Calculated properties

Compound & Space group & Functional & Calculated minimum direct band gap [eV] \\
\hline
triclinic BaFeH2P3O11 & P1 & HSE06 & 3.96 \\